DFT results

Within PBE+D3(BJ), a sheet of Janus SnSSe (space group P3m1) (3 layers) (remark: doubtful) is found to have an E$_{vac}$ − E$_{VBM}$ of 6.36 eV.